## Ta₅NbW₆ (Immm, #71)
r²SCAN results
density of states within about 0.4 eV of the Fermi level: 0.733 states/eV per atom

## ZrWO4 (I41/amd), (110) surface, 3.5 Å film
MS0 results
remark: doubtful: it includes the strain energy of another functional's geometry
surface energy: 0.77 J/m2

## In6P2As3Sb (P2/m)
PET-MAD-S 1.6 (machine-learned potential) results
energy of formation: -0.09 eV/atom

## CuCd₂InS₄ (1 0 0) (I4̄2m, #121), 5.6 Å slab
PBEsol+D3 results
remark: doubtful: it includes the strain energy of another functional's geometry
surface energy: 1.13 J/m2

## Pb₆SSe₃Te₂ (Pmm2, #25), point defect Sn_Pb (site 2 of 6), 1 of 12 replaced
GW (G₀W₀@r2SCAN) results
computed widest gap near the Fermi level: 0.594 eV
computed gap between filled and empty levels: 0.594 eV

## SnGeTe3, sheet
r2SCAN+SOC results
remark: doubtful: the average over energy may be far from the value at the Fermi level itself, and can even change the other way
density of states within about 0.4 eV of the Fermi level: 0.379 states/eV per atom

## AuCu2In4 (P-1)
PBEsol results
density of states within about 0.4 eV of the Fermi level: 0.354 states/eV per atom

## FeTaNbS₆ (P1, #1)
HSE06+D3 results
computed band gap: 1.88 eV

## CaLa₂ZrO₆ (112̄0) (R3̄, #148), 8.9 Å slab
HISS+SOC results
ionization energy: 6.66 eV

## ordered ZrIn₀.₅Al₀.₅ (1 1 0) (P4/mmm, #123), 4.3 Å slab
LDA results
work function: 3.91 eV

## NbTeI₃ (P2/c, #13), two-dimensional crystal, 2-layer-thick film
vdW-DF3-opt1 results
ionization energy: 5.23 eV

## W₄Mo₅ (I4/mmm, #139), vanadium substitutional on W, V doping level: 25%
HSE06 results
density of states within about 0.4 eV of the Fermi level: 0.385 states/eV per atom

## Y₃CuO (Cmcm, #63)
r²SCAN results
energy of formation: -1.37 eV/atom

## KGeF₂I (P2₁/m, #11)
LDA results
remark: doubtful
mean electron mass: 0.34 m_e

## HfPdNiAl (P6̄m2, #187)
PET-OMat-S (machine-learned potential) results
remark: without LO-TO splitting
top optical phonon: 329 cm-1

## Ba₂H₃I (112̄0) (P3̄m1, #164), 4.4 Å slab
PBEsol results
ionization energy: 4.40 eV